* interstitial H near the a-SiO2/a-InGaZnO4 interface (model 2), 3.1 Å inside a-InGaZnO4 from interface 1, coordinated by 1 O (q = +1) or 1 Zn (q = -1): DFT (r2SCAN) (remark: one site in one model; shallow levels aren't counted) most stable charge state over the full EF range of the a-InGaZnO4 bandgap 1 e